r²SCAN run on Ni2NaSi2 [I4/mmm, no. 139] finished: ΔEf = -0.3 eV/atom
r²SCAN run on BaCaPd [P4/nmm] finished: ΔEf = -0.4 eV/atom
PBE run on TiKO2 [R-3m, no. 166], spin-restricted finished: ΔEf = -2.3 eV/atom
PBE run on L12 InPt3 [Pm-3m, no. 221] finished: ΔEf = -0.4 eV/atom
r²SCAN run on Al3PtTi [I4/mmm, no. 139] finished: ΔEf = -0.7 eV/atom
r²SCAN run on Al9Co4Ca2Si5 [P-3m1, no. 164] finished: ΔEf = -0.4 eV/atom
r²SCAN run on Pt3TcB [P3m1, no. 156] finished: ΔEf = -0.1 eV/atom
r2SCAN+rVV10 run on AlCa2AsO6 [Fm-3m, no. 225] finished: ΔEf = -2.8 eV/atom